compound  system  method  remark  electron barrier height for polarization directed away from the interface [eV]  electron Schottky barrier height with polarization pointing toward the interface [eV]  hole barrier Φ_h at the interface with negative bound polarization charge [eV]  E_F − E_V at the interface that the polarisation points towards [eV]
VN(001)/P4mm-PbTiO3(001)/VN(001) capacitor under short-circuit boundary conditions  16 cation planes thick, ending in TiO2 below and PbO above, rock-salt VN strained to fit the film, abrupt single-domain model, polarized toward the top interface  spin-polarized r²SCAN+rVV10 on geometries relaxed without spin  the same calculation in HSE06 missed its lab check; the electrode is strained by up to 5.3%; sensitive to spin; carriers spilled into the film in r2SCAN+rVV10, so barriers and fields reflect a pinned band edge, not the interface; electrons in the film probably pin an interface's barrier  0.10  -0.14  1.94  2.18